Co<sub>8</sub>Sn(1 0 1) surface (space group I4/mmm, #139), 9.7 Å film
functional: DFT-PBEsol
surface energy: 2.52 J/m²

PtAg<sub>3</sub>(1 0 0) surface (space group I4/mmm, #139), 6.1 Å film
functional: DFT-HSE06
remark: doubtful: it includes the strain energy of another functional's geometry
surface energy: 1.09 J/m²

YPd5Al2 (space group I4/mmm), (100) surface, 10.2 Å film
functional: DFT-PBEsol
surface energy: 1.74 J/m²

LaCoAl(0 0 1) surface (space group P2<sub>1</sub>/c, #14), 10.1 Å film
functional: DFT-HSE06
remark: doubtful: it includes the strain energy of another functional's geometry
surface energy: 1.26 J/m²

CoPt8 (space group I4/mmm), (110) surface, 11.7 Å film
functional: DFT-PBEsol
surface energy: 2.15 J/m²

FeNi4Al (space group C2/m), (100) surface, 15.2 Å film
functional: DFT-r2SCAN
remark: doubtful: it includes the strain energy of another functional's geometry
surface energy: 2.42 J/m²

Mo<sub>5</sub>Ag(1 0 0) surface (space group P2/m, #10), 5.3 Å film
functional: DFT-HSE06
remark: doubtful: it includes the strain energy of another functional's geometry
surface energy: 2.73 J/m²

InAlBP<sub>3</sub>(11-20) surface (space group P3m1, #156), 5.6 Å film
functional: DFT (LDA)
remark: doubtful: it includes the strain energy of another functional's geometry
surface energy: 0.54 J/m²

CsO<sub>4</sub>Br(0 0 1) surface (space group I4<sub>1</sub>/amd, #141), 11.1 Å film
functional: SevenNet-l3i5 (machine-learned potential)
surface energy: 0.07 J/m²

TaCo<sub>2</sub>B<sub>4</sub>(0 0 1) surface (space group Immm, #71), 12.4 Å film
functional: DFT-HSE06
remark: doubtful: it includes the strain energy of another functional's geometry
surface energy: 3.07 J/m²

WTi3O8 (space group Immm), (010) surface, 9.8 Å film
functional: DFT (LDA)
remark: doubtful: it includes the strain energy of another functional's geometry
surface energy: 1.32 J/m²

CaScSb(0 0 1) surface (space group I4/mmm, #139), 16.0 Å film
functional: DFT-PBEsol
surface energy: 0.48 J/m²

Ca2Cu4SiGe (space group P-3m1), (10-10) surface, 3.5 Å film
functional: PBEsol+D3
remark: doubtful: it includes the strain energy of another functional's geometry
surface energy: 1.65 J/m²

V<sub>3</sub>Mo<sub>2</sub>Cr<sub>4</sub>(10-10) surface (space group P-3m1, #164), 14.4 Å film
functional: DFT-PBEsol
surface energy: 3.56 J/m²

MoNi<sub>2</sub>Si<sub>2</sub>(1 0 0) surface (space group P4/mbm, #127), 16.8 Å film
functional: DFT-PBEsol
surface energy: 2.47 J/m²

BaGa<sub>2</sub>Si<sub>2</sub>(1 0 0) surface (space group Cmcm, #63), 8.5 Å film
functional: DFT-PBEsol
surface energy: 0.81 J/m²

ordered AlP<sub>0.8</sub>Sb<sub>0.2</sub>(1 0 0) surface (space group I-4, #82), 17.7 Å film
functional: r2SCAN+rVV10
remark: doubtful: it includes the strain energy of another functional's geometry
surface energy: 1.59 J/m²

Ca<sub>3</sub>Pd<sub>2</sub>Au(1 1 0) surface (space group P4/mmm, #123), 4.9 Å film
functional: DFT-PBEsol
surface energy: 0.70 J/m²

ordered PbS<sub>0.6</sub>Te<sub>0.4</sub>(0 1 0) surface (space group R-3m, #166), 4.3 Å film
functional: DFT (LDA)
remark: doubtful: it includes the strain energy of another functional's geometry
surface energy: 0.32 J/m²

Ti<sub>3</sub>MoC<sub>4</sub>(11-20) surface (space group R-3m, #166), 7.6 Å film
functional: DFT-r2SCAN
surface energy: 3.48 J/m²

YNbN2 (space group P63/mmc), (11-20) surface, 4.7 Å film
functional: DFT-r2SCAN
surface energy: 2.42 J/m²

chalcopyrite AgInSe<sub>2</sub>(1 1 0) surface (space group I-42d, #122), 10.7 Å film
functional: DFT-PBEsol
surface energy: 0.33 J/m²

SrSbS2I (space group P21/m), (110) surface, 12.6 Å film
functional: DFT-PBEsol
remark: doubtful: the cells may differ in a second way, such as a distortion that only some of them made, so their differences needn't come from the stated change
surface energy: 0.17 J/m²

Ta<sub>2</sub>NbWC<sub>4</sub>(1 1 0) surface (space group P4mm, #99), 8.8 Å film
functional: DFT-PBEsol
surface energy: 1.71 J/m²